| compound | space group | theory | electrical resistivity of a square nanowire 8 nm wide at 300 K (r2SCAN) [μΩ cm] |
|---|---|---|---|
| Nb3Te2 | I4/mmm | r2SCAN | 34.8 |
| TiNb2C2 | C2/c | r2SCAN | 58.5 |
| Nb2S | P4/nmm | r2SCAN | 70.2 |
| LaSnO | P4/nmm | r2SCAN | 53.5 |
| Ti3AlC | P4/mbm | r2SCAN | 56.6 |
| Sc2HfSe4 | Cmmm | r2SCAN | 58.6 |
| MgRu2Sb | Fm-3m | r2SCAN | 15.2 |
| SrIn5 | P6/mmm | r2SCAN | 45.5 |
| La3In4Ge | I4/mcm | r2SCAN | 199.5 |
| Li2AgGa2 | R-3m | r2SCAN | 23.1 |
| ScTi2N2 | R-3m | r2SCAN | 55.4 |
| TiNb4Se2S2 | C2/m | r2SCAN | 85.3 |